[r2SCAN] NbFeRu2 (P4/mmm, tetragonal) (remark: metallic, and in good metals electrons carry most of the heat): B/G = 2.22, longitudinal elastic wave velocity (vl) = 6.11 km s⁻¹, S-wave velocity VS = 3.24 km s⁻¹, mean acoustic wave velocity = 3.62 km s⁻¹, θ_Debye = 442 K, minimum lattice thermal conductivity = 1.2 W/m-K
[r2SCAN] YMgGaGe2 (P3m1, trigonal): 4d-projected local density of states at the Fermi level per eV per yttrium atom = 0.25, 4s-projected local density of states at the Fermi level per eV per gallium atom = 0.041, 4p-projected local density of states at the Fermi level per eV per gallium atom = 0.042, 4s-projected local density of states at the Fermi level per eV per germanium atom = 0.009, 4p-projected local density of states at the Fermi level per eV per germanium atom = 0.093
[r2SCAN+rVV10] NiCo3Te8 (R-3m): unscreened Drude plasma energy = 3.70 eV, smallest principal value of unscreened ħω_p = 2.10 eV, lowest plasmon energy = 18.47 eV, αs (opaque sample) = 49 %, luminous transmittance of a 10 nm thick film = 30 %, width of the hyperbolic frequency range = 0.00 eV
[r2SCAN] Zn2MnSe3 (Cc, monoclinic): NN Zn–Se separation = 2.45 Å, NN Mn–Se separation = 2.52 Å
[r2SCAN] LaPtP (P63/mmc, hexagonal): Fermi-level density of states g(EF) in the presence of SOC = 0.28 per eV per atom, cohesive energy per atom with spin-orbit coupling (SOC) = 5.66 eV/atom
[HSE06] MgCN2 (R-3m): calculated smallest direct gap = 5.91 eV, calculated SOC-corrected band gap = 5.08 eV
[r2SCAN+U] Ba5Y8Ni4O21 (I4/m): effective density of states in the valence band at 300 K = 1.4e+20 cm⁻³, energy offset ΔE to the next same-spin valence band = 0.01 eV, energy spacing ΔE between the α- and β-spin valence-band tops = 0.05 eV
[r2SCAN] Pd6Pt2Al (P42/mnm, tetragonal): unscreened Drude plasma energy = 4.98 eV, smallest principal value of unscreened ħω_p = 4.87 eV, localised surface plasmon Q factor (−ε1/ε2) for 633 nm light = 0.78, αs (opaque sample) = 27 %, luminous transmittance of a 10 nm thick film = 24 %, width of the hyperbolic frequency range = 0.00 eV
[r2SCAN] Sc3PtGa2Al3 (P-62m, hexagonal): reflectivity (450 nm) = 48 %, reflectivity (550 nm) = 55 %, reflectivity (633 nm) = 54 %, reflectivity (650 nm) = 53 %
[r2SCAN] CaUO2(SeO3)2 (P-1, triclinic): V/N = 15 A^3/atom
[r2SCAN+rVV10] CsCmSe2 (R-3m, rhombohedral): hole effective mass mh* in the (001) plane = 0.58 m0, effective mass of holes in the c direction = 6.9 m0
[r2SCAN+U] MgCoMn3O8 (C2/m, monoclinic): depth of the other spin channel's band edge below the valence band maximum = 1.02 eV, CBM offset between the two spin channels = 0.69 eV